## Ge2NY4(001) surface (I4/mmm), 15.1 Å thick film
DFT (PBEsol) results
electronic density of states near the Fermi level (within about 0.2 eV): 0.626 states/eV per atom

## Hf3Te2 (I4/mmm), Ir substituting for Hf (10-fold site), 1 in 15
MS0 results
electronic density of states near the Fermi level (within about 0.4 eV): 0.528 states/eV per atom

## Y3PTe2 (P-3m1), (10-10) surface, 10.7 Å film
DFT (r2SCAN) results
electronic density of states near the Fermi level (within about 0.2 eV): 0.524 states/eV per atom

## Co2Ir3W, (110)-oriented slab, film thickness ~8 Å, plane indexed on the ordered lattice, Ru replacing the outermost Co atoms
BEEF-vdW results
electronic density of states near the Fermi level (within about 0.2 eV): 1.282 states/eV per atom
spin polarisation near the Fermi level: -14.67 %
max. atomic spin moment ms: 1.051 μ_B

## Al4GaSb5(100) surface (I-4m2), 4.4 Å thick film
hybrid DFT (HSE06) results
ionization energy: 5.51 eV

## MgO2Zn(100) surface (Pna21), 14.1 Å thick film
DFT (r2SCAN) results
ionization energy: 5.71 eV

## CCr2Ga(11-20) surface (R-3m), 8.5 Å thick film
SevenNet-0 (machine-learned potential) results
surface energy σ: 2.47 J m-2

## Mo2Ta2W (Fmm2), neutral tantalum monovacancy (next to 4 Mo and 4 Ta), pure-element reservoirs, 35-atom supercell
r²SCAN+SOC results
remark: doubtful: it includes the strain energy of another functional's geometry
defect formation energy: 3.92 eV

## Mo3V8(110) surface (C2/m), 7.9 Å thick film
rMS-RPBEl results
E_vac − EF: 3.90 eV

## InBiSe2 (R3m), (11-20) surface, 8.4 Å film
HSEsol results
electron affinity (EA): 3.32 eV

## O6SbScSr2 (I4/m), neutral antimony-on-strontium antisite defect, pure-element reservoirs, 30-atom supercell
hybrid DFT (HSE06) results
remark: doubtful: it includes the strain energy of another functional's geometry
defect formation energy: 6.96 eV

## GdO4Sr2(010) surface (Pbam), 15.1 Å thick film
hybrid DFT (HSE06) results
ionization energy: 4.44 eV